monoclinic Co2(PO4)Cl [C2/c, #15]; r²SCAN+U shifted to the HSE06 gap; photon energy at which the direct absorption coefficient reaches 1 μm⁻¹: 4.67 eV; computed absorption threshold measured from the band-gap energy: 0.17 eV; photon energy at which the direct absorption coefficient reaches 10 μm⁻¹: 5.67 eV; direct absorption coefficient at 589 nm: 0.00 per μm; η_max of an ideal 0.5 μm thick solar cell (direct transitions only): 0.0 %
trigonal Pm2O3 [P-3m1, #164]; r²SCAN shifted to the HSE06 gap (remark: 4f levels left out); photon energy at which the direct absorption coefficient reaches 1 μm⁻¹: 6.01 eV; computed absorption threshold measured from the band-gap energy: 0.67 eV; photon energy at which the direct absorption coefficient reaches 10 μm⁻¹: 6.16 eV; direct absorption coefficient at 589 nm: 0.00 per μm; η_max of an ideal 0.5 μm thick solar cell (direct transitions only): 0.0 %